DFT results

## As2Ge2HgP2Zn in P1
DFT-HSE06 results
calculated bandgap energy: 1.0 eV

## silver tetracyanoborate in P-43m, substitutional phosphorus impurity at the nitrogen site, 1/16 substitution
DFT-HSE06 results
calculated largest energy gap near the Fermi level: 5.159 eV
calculated gap between the highest occupied and lowest unoccupied levels: 5.159 eV

## AlGa2Pd4Sc in R-3m
SOGGA results
calculated bandgap energy: 0.0 eV

## AgAl2Au2Ca (11-20) in P-3m1, 4.4 Å slab
DFT-HSE06 results
remark: doubtful: it includes the strain energy of another functional's geometry
surface energy σ: 1.0 J m⁻²

## Ti4ZnAl11 in P4mm, Cd substituting for Al (site 4 of 7), 4.55% Cd
TASK results
mean density of states in a window of roughly ±0.4 eV centred on EF: 0.341 states/eV per atom

## Ga2In2Se3Te in Pm
rVV10 results
volume per atom: 30 Å^3/atom

## Pt4Rh (10-11) in R-3m, 7.1 Å slab
DFT (LDA) results
mean density of states in a window of roughly ±0.2 eV centred on EF: 1.788 states/eV per atom

## Ag5NiPt3 in Imm2
DFT-HSE06 results
calculated bandgap energy: 0.0 eV